Q: What does DFT-PBE give for Ga1 In1 Sb2 [No. 216]?
A: The energy relative to the P-4m2 ordering is 5.710 meV per atom.